Computed values

When adsorbed CH3CHI on a ruthenium (0001) surface already covered with 1.3 ethylbenzene molecules per square nanometer (1.59 nm² cell, PhEt: ethylbenzene) is calculated with rev-vdW-DF2 (remark: an adsorbed state may be short-lived), the d(H_ads–Ru_surf), shortest is 1.97 Å, the d(I_ads–Ru_surf), shortest is 2.69 Å, the r_max(C–H), adsorbate-internal bonds is 1.22 Å, the d_C–C of the adsorbed species is 1.44 Å and the intra-adsorbate C–I bond length is 2.15 Å.